Rb3NiO2 (rubidium nickel oxide) in P4_2/mnm, #136, spins ferromagnetic
functional: PBEsol
volume: 23 Å³/atom

TaNb3AsP3 in Cm
functional: PET-OMat-S (machine-learned potential)
volume: 17 Å³/atom

Ga2GeN in P63/mmc, at 3 GPa
functional: PET-OMat-S (machine-learned potential)
volume: 14 Å³/atom

Al4CN2O in I-42m, #121
functional: mBEEF
volume: 11 Å³/atom

Si3Bi4 in P-43m, #215, at 2 GPa
functional: SCAN
volume: 30 Å³/atom

Sn6Ge5Si in P3m1, #156, -0.8% biaxial strain in the (0001) plane
functional: GFN1-xTB (tight binding)
volume: 28 Å³/atom

CsRbMgI4 in Cmmm
functional: PET-MAD-S 1.6 (machine-learned potential)
volume: 45 Å³/atom

Cu2CdSiSe2Te2 in Fmm2, #42
functional: SG4
volume: 24 Å³/atom